Computed values

At the HSE06 hybrid DFT level, Na2YScSe2S2 (#10) shows a volume per atom of 22.9 Å³/atom.
At the BLYP level, Sn2GeSi (#25) shows a volume per atom of 31.0 Å³/atom.
According to r²SCAN-L, Cs3KS2 (#115) has a volume per atom of 42.1 Å³/atom.
At the SevenNet-0+D3(BJ) (machine-learned potential) level, Y2SiMoO8 (#82) (ε_biax = +1.2% in the (001) plane) shows an E(ε) − E(0) of 2.905 meV/atom and a mean biaxial stress (tension positive) of 3.241 GPa.
At the DFT (PBEsol) level, MgCd3Zn2Se6 (P3m1) (remark: doubtful) shows a ⟨ε_∞⟩ of 7.052, a mean phonon thermal conductivity κ_ph at a temperature of 300 K of 4.093 W/m·K, a κ_ph(300 K) perpendicular to the c axis of 4.643 W/m·K, a lattice thermal conductivity κ_L along c at room temperature of 2.993 W/m·K, a Tr(κ_L)/3 at room temperature with zero isotopic mass variance of 4.191 W/m·K and a static refractive index n(0) averaged over directions of 2.656.
At the HSE06 hybrid DFT level, chalcopyrite cadmium tin diarsenide shows a volume per atom of 28.4 Å³/atom.
According to HISS, Ni2PdSn (#63) (in the unit cell of Ni2AuSn) has a D(E) averaged from about 0.2 eV below to about 0.2 eV above E_F of 0.375 states/eV per atom.
According to PET-OMat-S (machine-learned potential), MnOsAl (#129) (uniaxially strained by -2% along [100]) has an E(ε) − E(0) of 4.829 meV/atom and a σ (uniaxial, tension positive) of -6.205 GPa.